Computed values

GGA-PBEsol gives the (110) facet of LaAgInGa in F-43m (7.5 Å slab) a computed bandgap of 0.00 eV.